DFT results

LAK with a full core hole on r²SCAN geometries predicts that an O atom (neighbours Ga at 1.80 Å (which has 4 O), Zn at 1.90 Å (4 O), Zn at 2.01 Å (4 O); 1.72 Å from the defect) at an O vacancy (charge +2; the missing O was bonded to 1 In, 1 Ga and 1 Zn; nearest metals Zn at 1.7 Å, In at 2.3 Å, Ga at 2.3 Å, Ga at 3.3 Å and Zn at 3.5 Å) in low-density amorphous structure of InGaZnO4 at 4.75 grams per cubic centimetre (remark: such values missed their lab check; a learned potential made the glass) has an O K-edge NEXAFS onset shift referenced to the same atom without the defect of -0.17 eV and a shift in the center of gravity of the O K-edge absorption relative to the same atom without the defect of -0.30 eV.